formula  symmetry  case  theory  remark  result
Ba2Zn2O2TeSe  No. 156  p-type transport  r²SCAN with spin–orbit coupling  -  max. power factor/τ (T = 300 K) 4.0 ×10¹⁰ W/(m K² s); max. power factor/τ (T = 600 K) 6.8 ×10¹⁰ W/(m K² s); max. power factor/τ (T = 900 K) 10 ×10¹⁰ W/(m K² s)
pyrargyrite Ag3SbS3  R3c  holes  HSE06 with spin–orbit coupling  -  S at carrier concentration 1e+18 cm⁻³ and T = 300 K 397 μV K⁻¹; S at carrier concentration 1e+19 cm⁻³ and T = 300 K 207 μV K⁻¹; S at carrier concentration 1e+20 cm⁻³ and T = 300 K 66 μV K⁻¹
K(IF5)2(HF2)  No. 140  -  DFT (r2SCAN)  has imaginary modes; without LO-TO splitting  top zone-centre optical mode 1351 cm⁻¹
hexagonal dysprosium hydroxide  No. 176  -  DFT (r2SCAN)  4f levels left out  calculated minimum direct band gap 4.36 eV
Ni4B3  No. 62  -  DFT (r2SCAN)  -  mean force-constant self-term for Ni 195 N/m; mean force-constant self-term for B 190 N/m
Li4RhSbO6  No. 5  at 300 K  DFT (r2SCAN)  -  3rd-order/2nd-order force ratio in percent for thermal displacements with classical statistics 16; four-phonon percentage of the total scattering rate of heat-carrying phonons 20; percent of lattice heat conduction due to interband phonon tunneling 16
Ag2BeGeSe4  No. 82  -  DFT (r2SCAN)  signs depend on the cell's orientation  second-order NLO tensor element d14 66.1 pm/V; second-order NLO tensor element d31 47.4 pm/V
barium iron niobate (Ba2FeNbO6)  No. 194  -  r²SCAN+U  -  Ba RMS displacement per axis at 298 K 0.079 Å; Fe RMS displacement per axis at 298 K 0.069 Å; Nb RMS displacement per axis at 298 K 0.056 Å; O RMS displacement per axis at 298 K 0.086 Å
RbSrCl3  No. 62  -  r²SCAN+rVV10  -  rms vibrational amplitude of Cl in the a direction at 298 K 0.187 Å; RMS atomic displacement (Cl, b axis, 298 K) 0.206 Å; √⟨u_c²⟩ of Cl at 298 K 0.201 Å
PaOI2  No. 160  at 300 K  r²SCAN+rVV10  -  median heat-carrier speed in the most thermally conductive direction 1.6 km s⁻¹; median τ of heat-carrying phonons along the κ_max direction 13 ps
BiInSe3  R3m  -  HSE06 with spin–orbit coupling  -  relaxation-time-normalized electrical conductivity of the undoped crystal at room temperature 5.2e-06 ×10¹⁸ per Ω m s; relaxation-time-normalized electrical conductivity of the undoped crystal at 600 K 0.0060 ×10¹⁸ per Ω m s; relaxation-time-normalized electrical conductivity of the undoped crystal at 900 K 0.084 ×10¹⁸ per Ω m s
eta′-Cu6Sn5  -  -  DFT (r2SCAN)  -  distance between nearest copper atoms 2.52 Å; d_NN(Cu–Sn) 2.62 Å
C5H12CuIN2S  No. 2  p-type transport  r²SCAN with spin–orbit coupling  The holes are so heavy that they may hop rather than move in bands, which the calculation assumes  S at carrier concentration 1e+18 cm⁻³ and T = 600 K 760 μV K⁻¹; S at carrier concentration 1e+19 cm⁻³ and T = 600 K 562 μV K⁻¹; S at carrier concentration 1e+20 cm⁻³ and T = 600 K 364 μV K⁻¹; S at carrier concentration 1e+21 cm⁻³ and T = 600 K 168 μV K⁻¹
Ba2ZnMoN4  No. 59  -  DFT (r2SCAN)  -  mean polar LO phonon energy 49 meV
HfTe5  Cmcm  at 300 K  r²SCAN+rVV10  -  median heat-carrier speed in the most thermally conductive direction 1.3 km s⁻¹; median τ of heat-carrying phonons along the κ_max direction 9.6 ps
KSc(SO4)2  No. 164  -  DFT (r2SCAN)  -  modulus of volume elasticity 23 GPa